r2SCAN+rVV10 predicts that the (1-10) surface of Y4CoSc3W4O24 in P1 has a specific surface energy of 1.46 J/m^2. HSE06 predicts that tetragonal KCu2SbSe4 in I-42m has a calculated VBM–CBM gap of 1.16 eV. Boltzmann equation in r2SCAN predicts that orthorhombic PdGe2O6 in Pbcn has a r2SCAN BTE coherent share of κ_lat at 300 K of 2.80 %, a ratio of largest to smallest principal lattice thermal conductivity at 300 K from the phonon Boltzmann equation at the r²SCAN level of 1.31, a r2SCAN BTE phonon thermal conductivity κph in the direction of poorest heat conduction at 300 K of 22.63 W m-1 K-1, a mean ratio of phonon line width to phonon frequency at 300 K (DFT-BTE, r2SCAN) of 0.75 %, an average κL at 300 K (BTE, r2SCAN) of 26.77 W m-1 K-1 and an average lattice thermal conductivity at 300 K for a grain size of 20 nm (r2SCAN) of 6.8 W m-1 K-1. r2SCAN gives tetragonal CeV4O12 in I41/acd a density ρ of 3.40 g/cm^3, an E_compound − E_competing phases of -17 meV per atom and a cohesion energy of 6.05 eV/atom. r2SCAN predicts that a (11-20) slab of rhombohedral LiVO3 in R3c has a specific surface energy of 0.85 J/m^2. a learned potential, on a structure that the potential relaxed and DFT didn't gives tetragonal RbHf2Ge2Te2 in I4/mmm a volume after relaxation with a machine-learning interatomic potential instead of DFT of 24.38 Å³ per atom, a MLFF formation energy E_form of the MLFF-optimised structure without DFT re-optimisation of -0.847 eV/atom and a MLIP energy above competing phases (MLIP-relaxed structure, no DFT relaxation) of 48 meV per atom. r2SCAN predicts that rhombohedral ZnBe4Se5 in R3m has an elastic shear modulus of 48 GPa and a Young modulus of 120 GPa. r2SCAN gives tetragonal Ga2Sn2O7 in I4/m a formation energy of -1.95 eV/atom. r2SCAN+rVV10 predicts that monoclinic Te7S2 in C2 has an elastic shear modulus of 10 GPa and a Young modulus of 26 GPa. r2SCAN predicts that hexagonal V2Be3Si in P63/mmc has an elastic shear modulus of 173 GPa and a Young modulus of 395 GPa. r2SCAN+DMFT at 600 K with a fixed double counting predicts that orthorhombic MnNi2Al3 in Cmmm has a relative change in resistivity for a tenfold reduction in the assumed scattering rate of 67 %. r2SCAN+U gives cubic Mg3VO4 in Pm-3m (temperature: 300) (remark: without scattering by spins) a maximum directional κL at 300 K from the r2SCAN+U phonon Boltzmann transport equation of 44.74 W m-1 K-1, an average lattice thermal conductivity of the isotopically pure crystal at 300 K (BTE, r2SCAN+U) of 47.04 W m-1 K-1, a κph,a (300 K, r2SCAN+U BTE) of 44.74 W m-1 K-1, a r2SCAN+U phonon thermal conductivity in the b direction at 300 K from the Boltzmann transport equation of 44.74 W m-1 K-1 and a κL along c at 300 K (r2SCAN+U, phonon BTE) of 44.74 W m-1 K-1.